r²SCAN gives the (0001) facet of hexagonal TmPt2B (thulium platinum boride) in P6222 a surface energy γ of 1.90 J/m².
r²SCAN gives the tetragonal Ba3Ga2O5F2(001) surface in I4/mmm a surface energy γ of 0.29 J/m².
r²SCAN gives the monoclinic CuGe2P3(100) surface in Cc (remark: may be polar) a surface energy γ of 0.97 J/m².
r²SCAN gives the (11-2) facet of monoclinic SrPd3P2 (strontium palladium phosphide) in C2/m a surface energy γ of 0.92 J/m².
r²SCAN predicts that the orthorhombic AlSiCN(100) surface in Pmn21 has a surface energy γ of 2.59 J/m².
r²SCAN predicts that the weberite-type Na2Te2O7(121) surface (remark: may be polar) has a surface energy γ of 1.15 J/m².
r²SCAN gives the (10-10) facet of hexagonal Na2S (sodium sulfide) in P63/mmc (remark: perhaps lowered by a distortion) a surface energy γ of 0.33 J/m².
r²SCAN gives the rhombohedral HgAl2Sb2O7(10-11) surface in R32 (remark: may be polar) a surface energy γ of 1.13 J/m².
r²SCAN predicts that the (221) facet of tetragonal LuNi4As2 (lutetium nickel arsenide) in P42/mnm (treated as non-magnetic) has a surface energy γ of 1.48 J/m².
r²SCAN predicts that the Ti2InN MAX phase(0001) surface has a surface energy γ of 1.92 J/m².
r2SCAN+U predicts that the (010) surface of Ca2NiWO6 in P21/c has a surface energy γ of 1.17 J/m².
r²SCAN gives the (110) facet of cubic Mg4Rh7P6 (magnesium rhodium phosphide) in Im-3m a surface energy γ of 1.60 J/m².
r2SCAN+rVV10 gives the monoclinic NaBaBS3(010) surface in P21/c a surface energy γ of 0.48 J/m².
r2SCAN+rVV10 predicts that the (102) facet of tetragonal Al2BiSb (aluminum bismuth antimonide) in I-42d has a surface energy γ of 0.67 J/m².
r²SCAN gives the (0001) facet of hexagonal Fe3NiP2 (iron nickel phosphide) in P-62m a surface energy γ of 1.84 J/m².
r²SCAN gives the (001) facet of tetragonal LaAg2GaGe (lanthanum silver gallium germanide) in P4/nmm a surface energy γ of 1.10 J/m².
r²SCAN predicts that the (111) surface of Ta2NbOs in Fm-3m has a surface energy γ of 3.23 J/m².
In experiments on SiC (phase not stated), the mean surface energy is 2.8 J/m² (ceramic). r2SCAN+rVV10 predicts that the 27R-SiC(0001) surface (remark: may be polar) has a surface energy γ of 4.52 J/m².
r²SCAN predicts that the (041) surface of Sc2Ni2Pb in Cmmm (no spin) has a surface energy γ of 1.24 J/m².
r²SCAN predicts that the (0001) surface of LiGdZn2Ge2 in P63/mmc has a surface energy γ of 0.64 J/m².
r²SCAN gives the (231) surface of K5Te3 in I4/m a surface energy γ of 0.29 J/m².
r²SCAN gives the (110) facet of cubic TaNbTc2 intermetallic in Fm-3m a surface energy γ of 3.08 J/m².
r2SCAN+rVV10 gives the (001) facet of tetragonal CuTaF6 (copper tantalum fluoride) in P42/mcm (remark: perhaps lowered by a distortion) a surface energy γ of 0.25 J/m².
r²SCAN gives the (11-23) facet of rhombohedral La2Fe2Co15 intermetallic in R-3m a surface energy γ of 1.83 J/m².
r2SCAN+rVV10 predicts that the rocksalt ScAs(100) surface in Fm-3m has a surface energy γ of 0.92 J/m².
r²SCAN gives the (010) facet of orthorhombic YNi6Zn6 intermetallic in Immm (treated as non-magnetic) a surface energy γ of 1.49 J/m².
r²SCAN predicts that the (11-20) facet of rhombohedral V3MoO6 (vanadium molybdenum oxide) in R3 has a surface energy γ of 1.60 J/m².
r2SCAN+rVV10 gives the monoclinic P2Cl4(010) surface in P21/c a surface energy γ of 0.11 J/m².
r²SCAN gives the (001) facet of orthorhombic TaCoNi2 intermetallic in Amm2 a surface energy γ of 2.62 J/m².
r²SCAN predicts that the tetragonal MgCdGe2P4(100) surface in I-4 has a surface energy γ of 0.88 J/m².
r²SCAN predicts that the (110) facet of tetragonal Th3AlC3 (thorium aluminum carbide) in P4/mmm has a surface energy γ of 1.06 J/m².
r2SCAN+U gives the (101) facet of monoclinic Li5Ni2Fe5O12 (lithium nickel iron oxide) in C2 a surface energy γ of 0.95 J/m².